Formula	Space group	Method	Remark	Result
O6PbTeTi	P-31c, trigonal	r2SCAN meta-GGA	-	hole eff. mass (ab plane) 0.91 m_e; hole effective mass along the c axis 0.48 m_e
Ba2Cu2O10PtSrY2	C2/m, monoclinic	HSE06 hybrid DFT	-	maximum absolute local magnetic moment on Cu (atomic-sphere integration) 0.70 μ_B
Ta4C2PS	P-6m2	r2SCAN meta-GGA	-	ρ × λ (worst axis) 26.7 ×10⁻¹⁶ Ω m²
HfO5SrV	C2/c, monoclinic	r2SCAN+U	elastically unstable	elastic constant C46 34.9 GPa
LaNiCuGa2	P4/nmm	r2SCAN meta-GGA	-	ħω_p (intraband, unscreened) 4.56 eV; lowest unscreened intraband plasma energy over electric-field directions 3.45 eV; energy of the lowest plasmon mode 13.25 eV; localized surface plasmon resonance quality factor −ε_1/ε_2 at 633 nm 0.50; percentage of solar radiation absorbed by an opaque slab 37 %; daylight transmission at 10 nm thickness 36 %
AuRu2Zr3	P4/mmm, tetragonal	r2SCAN meta-GGA	-	mean atoms-in-molecules (AIM) charge on Zr 1.55 e; mean atoms-in-molecules (AIM) charge on Ru -1.61 e; mean atoms-in-molecules (AIM) charge on Au -1.42 e
KSe8V5	Cm, monoclinic	HSE06 hybrid DFT	-	calculated bandgap 0.86 eV
Al5Sc	Cmmm, orthorhombic	r2SCAN meta-GGA	-	scandium 3d occupation number per atom 2.2; mean energy of the filled scandium 3d states measured from the Fermi level -2.18 eV; aluminum 3p occupation number per atom 2.1; mean energy of the filled aluminum 3p states measured from the Fermi level -4.10 eV
BaPd3Sn2	P6mm, hexagonal	r2SCAN meta-GGA	-	V/N 22.6 Å3/atom
Cs2FeO4Tl	I-4, tetragonal	HSE06 hybrid DFT	-	maximum absolute local magnetic moment on Fe (atomic-sphere integration) 3.78 μ_B; maximum absolute local magnetic moment on O (atomic-sphere integration) 0.13 μ_B
Cu4Hf3Sn2	P-62m, hexagonal	r2SCAN meta-GGA	metallic, and in good metals electrons carry most of the heat	B/G 2.07; v_l 4.47 km/s; sound velocity v_T (shear mode) 2.42 km/s; average sound velocity 2.70 km/s; characteristic Debye temperature Θ 312 K; minimum lattice thermal conductivity κ_min 0.78 W/(m·K)
Ga8LaMn4	I4/mmm, tetragonal	r2SCAN meta-GGA	-	nearest-neighbour bond length d(Mn–Ga) 2.62 Å; nearest-neighbour bond length d(La–Ga) 3.11 Å